First-principles data

Within PBEsol+D3, a (100) slab of PbSe5Sr4 (I4/m, no. 87) (9.8 Å film) is found to have a VBM depth below vacuum of 4.13 eV.
Within HSEsol, the (11-20) surface of Pb2CdSTe2 (P-3m1) (8.7 Å film) is found to have a VBM depth below vacuum of 5.18 eV.